First-principles data

Task: estimate the rigid-ion Morse (force field) result for layered perovskite strontium orthotitanate (biaxial ε∥ = +1.5%, (100) plane).
Answer: softest optical mode frequency at q = 0 (negative if unstable) 105.4 cm^-1

Q: What does PBE give for TaMo [Cmmm] (+2.25% biaxial strain in the (100) plane)?
A: The softest optical mode frequency at q = 0 (negative if unstable) is 160.4 cm^-1.